Crystal	Functional	Remark	Result	measured
interface between Ir (001) and TiO₂ (101) (rutile structure)	r2SCAN+rVV10 with HSE06 band edges	-	barrier height ΦBn 1.20 eV	-
Pt (100) on a TaON (111) substrate	r2SCAN+rVV10 with HSE06 band edges	this method failed a lab check: a barrier's change between two metals on one substrate	barrier height ΦBn 0.901 eV; barrier height ΦBp 2.18 eV	-
ThSe (100) on a cubic C (111) substrate	r2SCAN+rVV10 with HSE06 band edges	this method failed a lab check: a barrier's change between two metals on one substrate	barrier height ΦBn 3.86 eV; barrier height ΦBp 1.44 eV	-
V₂AlC (0001) on an AgLaOS (001) substrate	r2SCAN+rVV10 with HSE06 band edges	this method failed a lab check: a barrier's change between two metals on one substrate	barrier height ΦBn 1.64 eV; barrier height ΦBp 0.752 eV	-
Yb₃Si₅ in contact with AlAs (001)	r2SCAN with HSE06 band edges	this method failed a lab check: a barrier's change between two contacts on one III–V crystal; this method failed a lab check: a barrier's change between two nitrides or other such compounds on Si or Ge	barrier height ΦBn 0.240 eV; barrier height ΦBp 1.75 eV	-
Al (100) on a ZnSiN₂ (010) substrate	r2SCAN+rVV10 with HSE06 band edges	this method failed a lab check: a barrier's change between two metals on one substrate	barrier height ΦBn 1.81 eV; barrier height ΦBp 3.07 eV	-
Ru (101̄1) on a CdF₂ (110) substrate	r2SCAN+rVV10 with HSE06 band edges	this method failed a lab check: a barrier's change between two metals on one substrate	barrier height ΦBn 0.471 eV; barrier height ΦBp 4.75 eV	-
Au (100) on a GaSb (100) substrate, fit 4	r2SCAN+rVV10 with HSE06 band edges	this method failed a lab check: a barrier's change between two metals on one substrate	barrier height ΦBn 0.644 eV; barrier height ΦBp -0.0297 eV	Au on GaSb: Schottky barrier for electrons 0.6 eV (298 K, vacuum-cleaved surface, photoresponse), Schottky barrier for holes 0.07 eV (p-type)
PtGe₂ in contact with InAs (110)	r2SCAN with HSE06 band edges	this method failed a lab check: a barrier's change between two contacts on one III–V crystal; this method failed a lab check: a barrier's change between two nitrides or other such compounds on Si or Ge	barrier height ΦBn -0.244 eV; barrier height ΦBp 0.493 eV	-
Ti₂O (011̄1) on an AlGaN₂ (010) [wurtzite (10-10)] substrate	r2SCAN+rVV10 with HSE06 band edges	this method failed a lab check: a barrier's change between two metals on one substrate	barrier height ΦBn 1.62 eV; barrier height ΦBp 2.77 eV	-
YSi in contact with Ge (100)	r2SCAN with HSE06 band edges	-	barrier height ΦBn 0.240 eV; barrier height ΦBp 0.412 eV	-
V₃Sn (110) on a SnO₂ (110) substrate, fit 2	r2SCAN+rVV10 with HSE06 band edges	this method failed a lab check: a barrier's change between two metals on one substrate	barrier height ΦBn -0.611 eV; barrier height ΦBp 3.46 eV	-
TaB (010) on a KO (110) substrate	r2SCAN+rVV10 with HSE06 band edges	this method failed a lab check: a barrier's change between two metals on one substrate	barrier height ΦBn 1.99 eV; barrier height ΦBp 2.25 eV	-
Pt (110) on a tetragonal BaTiO₃ (100) substrate, fit 3	r2SCAN+rVV10 with HSE06 band edges	this method failed a lab check: a barrier's change between two metals on one substrate	barrier height ΦBn 0.566 eV; barrier height ΦBp 2.72 eV	-
film of a-Hf₀.₉Al₀.₁O₁.₉₅ on GaN	r2SCAN with hybrid band edges	a learned potential made the glass; this method failed a lab check: barrier for electrons	conduction-band offset ΔEc (insulator minus the semiconductor) 1.87 eV	-
TiAlN₂ (001) [rock salt (100)] on a KZnF₃ (100) substrate	r2SCAN+rVV10 with HSE06 band edges	this method failed a lab check: a barrier's change between two metals on one substrate	barrier height ΦBn 0.121 eV; barrier height ΦBp 6.26 eV	-
Cr₂AlC (0001) on a t-HfO₂ (001) substrate, fit 2	r2SCAN+rVV10 with HSE06 band edges	this method failed a lab check: a barrier's change between two metals on one substrate	barrier height ΦBn 1.82 eV; barrier height ΦBp 4.48 eV	-
Ti (0001) on a Cu₂O (111) substrate	r2SCAN+rVV10 with HSE06 band edges	this method failed a lab check: a barrier's change between two metals on one substrate	barrier height ΦBn 0.663 eV; barrier height ΦBp 1.29 eV	-
interface between Mo (110) and ZnO (112̄0) (wurtzite type)	r2SCAN+rVV10 with HSE06 band edges	-	barrier height ΦBn -0.451 eV	-
Pt (100) on an AlInAs₂ (001) [zincblende (100)] substrate	r2SCAN+rVV10 with HSE06 band edges	this method failed a lab check: a barrier's change between two metals on one substrate	barrier height ΦBn 0.531 eV; barrier height ΦBp 0.867 eV	-
ML HfS₂ on an IrO₂ (110) electrode	r2SCAN+rVV10 with HSE06 band edges	this method failed a lab check: a barrier's change between two contacts, against spectra	barrier height ΦBn 0.965 eV; barrier height ΦBp 1.09 eV	-
Pd (110) on a CaS (100) substrate, fit 2	r2SCAN+rVV10 with HSE06 band edges	this method failed a lab check: a barrier's change between two metals on one substrate	barrier height ΦBn 1.44 eV; barrier height ΦBp 1.95 eV	-
P4/nmm HfSiS(001) on Fm-3m BaSe(100)	r2SCAN+rVV10 with HSE06 band edges	this method failed a lab check: a barrier's change between two metals on one substrate	barrier height ΦBn 2.17 eV; barrier height ΦBp 0.499 eV	-
P-6m2 ZrTe(10-10) on F-43m ZnS(100)	r2SCAN+rVV10 with HSE06 band edges	this method failed a lab check: a barrier's change between two metals on one substrate	barrier height ΦBn 2.32 eV; barrier height ΦBp 1.08 eV	-